r²SCAN run on IrCe2Ge (space group P21/m, No. 11) finished: near-Fermi-level density of states (DOS, window half-width ≈ 0.2 eV) = 1.865 states/eV per atom, spin polarisation of the electronic states near the Fermi level = 54.60 %, maximum spin magnetic moment on a single atom = 0.341 μ_B
HSE06 run on Sn2GeMgSe4 (space group Pm, No. 6) (remark: doubtful: it includes the strain energy of another functional's geometry) finished: heat of formation = -0.56 eV atom⁻¹
HSE06 run on CuAg4Br5 (space group R3m, No. 160) finished: calculated energy gap = 2.06 eV
HSEsol run on Sr6AsP2At3 (space group C2/m, No. 12), 33% unlike-species pairs, C2/m ordering (remark: doubtful: it includes the strain energy of another functional's geometry) finished: energy relative to the C2/m ordering with 67% unlike pairs = 0.345 meV/atom
PET-OMat-S (machine-learned potential) run on Cu2Gd2S5 (space group P42/m, No. 84) finished: mean atomic volume = 20.6 Å³/atom
PBEsol run on 6H-ZnS (space group P63mc, No. 186) finished: total (electronic + ionic) dielectric constant = 9.0 [experiment: ZnS (phase not stated): static permittivity 8.3 (bulk value)]
PBEsol run on Co2VTa (space group P21/m, No. 11), P = 12 GPa finished: mean atomic volume = 12.1 Å³/atom
MACE-MPA-0 (machine-learned potential) run on Ir5V (space group Cmmm, No. 65) finished: mean atomic volume = 14.3 Å³/atom
BLYP run on Al2SSe2 (space group I41md, No. 109) finished: electron effective mass m* = 0.31 m_0
r²SCAN run on NiPt2Mg (space group P4/mmm, No. 123), magnetic ordering: ferromagnetic finished: vt (polycrystal) = 2.412 km/s, θD from the mean sound velocity = 332.1 K
PBEsol run on VPbNO2 (space group P4/mmm, No. 123) (remark: without LO-TO splitting) finished: highest phonon wavenumber at q = 0 (without LO–TO splitting) = 534 cm-1
HSE06 run on MnScF5 (space group C2/c, No. 15) finished: net magnetization = 0.71 μ_B/atom
DD-RSH-CAM run on TaMg2N3 (space group C2/c, No. 15), -0.75% [010] uniaxial strain finished: calculated smallest direct gap = 3.886 eV
HSE06 run on CoW4Nb5 (space group P4/mmm, No. 123), (100) biaxial strain, ε = +1.5% (remark: not the ground state; doubtful) finished: near-Fermi-level density of states (DOS, window half-width ≈ 0.2 eV) = 0.510 states/eV per atom, strain energy per atom = 9.824 meV/atom, avg. in-plane stress (+ = tension) = 6.051 GPa
MACE-MPA-0+D3(BJ) (machine-learned potential) run on MoAl6O12 (space group R-3, No. 148) finished: elastic stiffness coefficient c44 = 132.8 GPa, Hill-averaged Poisson ratio = 0.293, speed of sound (longitudinal, polycrystalline) = 9.198 km/s, vt (polycrystal) = 4.976 km/s, θD from the mean sound velocity = 790.6 K
SevenNet-0 (machine-learned potential) run on FeSc6Se2 (space group P-62m, No. 189) finished: bulk modulus B0 = 75 GPa
r2SCAN+D3(BJ) run on InSiTe3 (space group P-31m, No. 162), (0001) biaxial strain, ε = +1% finished: strain energy per atom = 1.945 meV/atom, avg. in-plane stress (+ = tension) = 0.985 GPa
PBEsol run on W3Ta2Nb3 (space group Immm, No. 71) finished: lowest optical phonon frequency at Γ (imaginary shown as negative) = 85.52 cm-1
r2SCAN+D3(BJ) run on 21H-SiC (space group P3m1, No. 156), (0001) biaxial strain, ε = -1% finished: strain energy per atom = 4.143 meV/atom, avg. in-plane stress (+ = tension) = -6.615 GPa
HSE06 run on CdSnS (space group P3m1), +2.4% biaxial strain in the (0001) plane, other dimensions held finished: calculated energy gap = 0.00 eV
r²SCAN run on PdNi (space group Cmcm), spins alternating (001) planes finished: near-Fermi-level density of states (DOS, window half-width ≈ 0.4 eV) = 1.071 states/eV per atom, maximum spin magnetic moment on a single atom = 1.013 μ_B, total energy minus that of the run with ferromagnetic starting moments = 54.96 meV per Ni atom
HSE06 run on Na3Ba3Sb2Bi (space group P-62m, No. 189), +3.6% [11-20]/[0001] shear strain finished: electron effective mass m* = 0.15 m_0
HISS run on CoLaGe (space group P4/nmm, No. 129), magnetic ordering: ferromagnetic finished: near-Fermi-level density of states (DOS, window half-width ≈ 0.4 eV) = 0.369 states/eV per atom, spin polarisation of the electronic states near the Fermi level = 9.44 %, maximum spin magnetic moment on a single atom = 1.859 μ_B
MACE-MPA-0 (machine-learned potential) run on RuCr3Mo2Mn2 (space group Pmmm, No. 47), P = 3 GPa finished: mean atomic volume = 13.3 Å³/atom